First-principles data

According to DFT-r2SCAN, CsY4Ge5 (No. 63) has a net spin moment of 0.00 Bohr magnetons per atom.
According to DFT-HSE06, AgTaTeO6 (No. 149) has a net spin moment of 0.00 Bohr magnetons per atom.
According to r²SCAN+rVV10, Bi7RuO8(NO3)8 (No. 8) has a net spin moment of 0.00 Bohr magnetons per atom.
According to DFT-r2SCAN, YScO2(O2) (No. 8) has a net spin moment of 0.00 Bohr magnetons per atom.
At the r²SCAN+rVV10 level, AcBr3 (P63/m) shows a net spin moment of 0.00 Bohr magnetons per atom.
At the DFT-r2SCAN level, BiAlSn6O16 (Cm) shows a net spin moment of 0.00 Bohr magnetons per atom.
According to DFT-r2SCAN, TaMoB2 (Amm2) has a net spin moment of 0.00 Bohr magnetons per atom.
At the DFT-r2SCAN level, Mo5Al22 (No. 43) shows a net spin moment of 0.00 Bohr magnetons per atom.